We ran r²SCAN+rVV10 on Pca2₁ Hf0.5Zr0.5O2 with 6.25% Ce on the cation sites ((111) film, +1% biaxial strain, Hf15Zr15Ce2O64 SQS cell, homogeneous polarization switching with polar and spacer layers interchanged) (remark: this method missed its lab check; another path to the same state is lower; real films switch at far lower fields) and found that its theoretical intrinsic coercivity from the steepest slope of the polarization-reversal path, forward is 13.7 MV/cm and its theoretical intrinsic coercivity from the steepest slope of the polarization-reversal path, backward is 13.6 MV/cm.
When ZrO2 in the polar orthorhombic Pca2_1 structure doped with Sn at 3.12% of cation sites and containing uncompensated O vacancies at 1.56% of O sites (fully relaxed, one Zr31SnO63 SQS, uniform switching through the tetragonal P4_2/nmc structure) is calculated with DFT-r2SCAN (remark: the same calculation in r2SCAN+rVV10 missed its lab check; real films switch at far lower fields), the theoretical intrinsic coercivity from the steepest slope of the polarization-reversal path, forward is 8.1 MV/cm and the theoretical intrinsic coercivity from the steepest slope of the polarization-reversal path, backward is 4.1 MV/cm.
We ran r²SCAN+rVV10 on wurtzite-type Al0.67Sc0.33N with indium substituted on 12.5% of the cation sites (stress-free, one Al26Sc16In6N48 SQS, homogeneous ferroelectric reversal along the path through the layered-hexagonal nonpolar reference) (remark: this method missed its lab check; real films switch at far lower fields) and found that its theoretical intrinsic coercivity from the steepest slope of the polarization-reversal path, forward is 14.5 MV/cm and its theoretical intrinsic coercivity from the steepest slope of the polarization-reversal path, backward is 14.2 MV/cm.
When Pca2₁ Hf0.5Zr0.5O2 with Y on 3.12% and Ta on 3.12% of the cation sites (zero external stress, one special quasi-random Hf15Zr15YTaO64 cell, domain-wall-free switching with interchange of the spacer and polar layers) is calculated with r²SCAN+rVV10 (remark: this method missed its lab check; another path to the same state is lower; real films switch at far lower fields), the theoretical intrinsic coercivity from the steepest slope of the polarization-reversal path, forward is 15.2 MV/cm and the theoretical intrinsic coercivity from the steepest slope of the polarization-reversal path, backward is 15.8 MV/cm.